Computed values

- Al-terminated D023-ZrAl3(110) covered by a NH adlayer, surface cell area 1.47 nm²: r2SCAN+rVV10//rev-vdW-DF2 (remark: not checked against measurements) mean energy of formation per adsorbate from NH3(g) and H2(g) at 0.7 per nm² -1.08 eV, mean energy of formation per adsorbate from NH3(g) and H2(g) at 2.0 per nm² -1.09 eV, mean energy of formation per adsorbate from NH3(g) and H2(g) at 4.1 per nm² -1.06 eV, mean energy of formation per adsorbate from NH3(g) and H2(g) at 6.1 per nm² -1.02 eV, mean energy of formation per adsorbate from NH3(g) and H2(g) at 8.2 per nm² -0.99 eV, mean energy of formation per adsorbate from NH3(g) and H2(g) at 10.2 per nm² -0.94 eV
- an adlayer of atomic Si on Al/Cu-terminated η2-CuAl(001) (axes b < c < a), 1.23 nm² cell: optB88-vdW//rev-vdW-DF2 (remark: not checked against measurements) mean energy of formation per adsorbate from SiH4(g) and H2(g) at 0.8 per nm² -0.40 eV, mean energy of formation per adsorbate from SiH4(g) and H2(g) at 2.4 per nm² -0.24 eV, mean energy of formation per adsorbate from SiH4(g) and H2(g) at 4.1 per nm² -0.17 eV, mean energy of formation per adsorbate from SiH4(g) and H2(g) at 10.6 per nm² 0.03 eV, mean energy of formation per adsorbate from SiH4(g) and H2(g) at 12.2 per nm² 0.04 eV, mean energy of formation per adsorbate from SiH4(g) and H2(g) at 14.6 per nm² 0.06 eV